InGaZnO4 in the amorphous phase, O atom (bonded to 2 Ga and 1 Zn; to 1 In, 1 Ga and 1 Zn without the defect; 2.76 Å from the defect) at interstitial H (charge -1; as a hydroxyl; nearest metals Zn at 2.3 Å, Ga at 2.3 Å, In at 2.6 Å, Ga at 2.7 Å and Ga at 3.2 Å) by HSE06 on r2SCAN geometries (remark: such values missed their lab check; a learned potential made the glass; it may ionize in a larger cell; metals trap two of the electrons, and in HSE06 such forms are almost never as stable as charge +1; includes a lasting rearrangement of the glass) → ¹⁷O quadrupolar coupling constant C_Q 4.86 MHz